compound & symmetry & case & functional & remark & surface formation energy [J m-2] \\
\hline
GeSn$_2$N$_4$ & P2$_1$/m, #11 & (010) face, 6.6 Å film & SevenNet-l3i5 (machine-learned potential) & - & 1.44 \\
YAl$_2$N$_3$ & Cmc2$_1$, #36 & (110) face, 15.0 Å film & MACE-MPA-0 (machine-learned potential) & - & 1.43 \\
Mg2ZnPd & Fm-3m & (110) surface, 9.1 Å film & MACE-MPA-0 (machine-learned potential) & - & 0.84 \\
VNiP & F-43m, #216 & (110) face, 9.5 Å film & GGA-PBE & doubtful: it includes the strain energy of another functional's geometry & 1.47 \\
HfTiC$_2$ & P4/mmm, #123 & (110) face, 6.7 Å film & GGA-PBE & doubtful: it includes the strain energy of another functional's geometry & 1.67 \\
B1 ZnO & - & (110) face, 6.0 Å film & rigid-ion Morse (force field) & - & 1.92 \\
SnGeO4 & P21/c & (010) surface, 9.4 Å film & GGA-PBEsol & doubtful: it includes the strain energy of another functional's geometry & 1.15 \\
NaTl & Fd-3m, #227 & (001) face, 13.4 Å film & PET-OMat-S (machine-learned potential) & - & 0.32 \\
Ni$_2$GeSi & P2$_1$/m, #11 & (010) face, 8.5 Å film & MACE-MPA-0 (machine-learned potential) & - & 1.56 \\
YScN$_2$ & P4/nmm, #129 & (100) face, 8.4 Å film & PET-MAD-S 1.6+D3(BJ) (machine-learned potential) & - & 2.84 \\
Sc2TaNbO8 & Cmmm & (010) surface, 3.5 Å film & r2SCAN+D3(BJ)-ATM & - & 1.18 \\
gamma′-Ni$_3$Ga & - & (111) face, 6.1 Å film & MACE-MPA-0 (machine-learned potential) & - & 1.73 \\